Calculated properties

| formula | space group | method | result |
|---|---|---|---|
| ScTiPd6 | P4/mmm | r2SCAN | formation energy -0.8 eV/atom |
| hexagonal Ti6GaGe | P-6m2 | r2SCAN | mean Bader charge (Ti) 0.60 e; mean Bader charge (Ga) -1.67 e; mean Bader charge (Ge) -1.91 e |
| Rb2Pt3US6 | Fmmm | r2SCAN | bulk modulus 28 GPa |
| monoclinic BaTmF5 | C2/c | r2SCAN | electron density of states mass 0.62 m_e; effective density of conduction states at 300 K 1.2e+19 per cm³; distance to the next conduction band 0.49 eV; hole mass 6.4 m_e; hole density of states mass 5.6 m_e; effective density of valence states at 300 K 3.3e+20 per cm³ |
| monoclinic YZr5N4 | C2/m | r2SCAN | states at the Fermi level 0.37 per eV per atom |
| α-cupric pyrophosphate | - | r2SCAN | largest spin moment within a sphere 0.72 μB; best other order less best altermagnet -12 meV per magnetic atom |
| Ga3Sn4 | C2/m | r2SCAN | permittivity at 633 nm (ε1) -45; permittivity at 633 nm (ε2) 16 |
| monoclinic Zr6C2ON3 | C2/m | r2SCAN | absorption of a small sphere in water (400 to 700 nm) 44 μm²/μm³; absorption of a small sphere in water (700 to 1350 nm) 2.8 μm²/μm³ |
| MgPd2Au2 | C2/m | r2SCAN | unscreened plasma energy of free electrons 5.47 eV; least unscreened plasma energy over polarisations 4.76 eV; plasmonic quality −ε1/ε2 at 633 nm 0.42; sunlight absorbed by an opaque piece 34 %; daylight through a 10 nm film 30 %; width of hyperbolic range 0.00 eV |
| tetragonal Cs3WH8 | I-42m | r2SCAN | sizes of spin moments (with spin-orbit coupling, W) 0.29 μB |
| monoclinic KCr2Te4 | P2/m | HSE06 | calculated band gap 0.0 eV |
| ScZr2TiO | P4/mmm | r2SCAN | absorption of a small sphere in water (400 to 700 nm) 17 μm²/μm³; absorption of a small sphere in water (700 to 1350 nm) 5.2 μm²/μm³ |